With DFT (r2SCAN), we obtain for the (101) facet of AsPdTb (Pnma) a surface energy σ of 1.28 J m-2.
With r²SCAN+rVV10, we obtain for the (102) surface of Ba2SnSb3 (Pnma) a vacuum work function of 2.96 eV.
Calculations on cubic double perovskite barium zinc tungstate with r²SCAN+U yield a D_calc of 7.67 g/cc and a decomposition energy ΔEd (compound minus competing phases) of -17 meV per atom.
With the study of a defect (r²SCAN+rVV10, against HSE06's band edges), we obtain for a zinc interstitial defect (Zn_i) in CdHg2MgS4 (I-42m) a ΔEf of the defect at midgap under optimal growth conditions for its formation of 0.79 eV and an interstitial E_f at EF = Eg/2 (elemental chemical potential) of -0.68 eV.
With DD-RSH-CAM, we obtain for lanthanum metaphosphate (C2221) a computed fundamental gap at the DD-RSH-CAM level of 10.17 eV.
With DFT (r2SCAN), we obtain for the (201) surface of MgF2 (Pa-3) a surface energy σ of 0.85 J m-2.
Calculations on interstitial N in Cu2CdSnSeS3 (Cm) with r²SCAN, against HSE06's band edges yield a donor energy level below the bottom of the conduction band of 0.46 eV and a deepest defect level measured from the nearest band edge of 0.46 eV.
Calculations on Ti16AlSi31 (C2) with DFT (r2SCAN) yield a bulk elastic modulus of 148 GPa.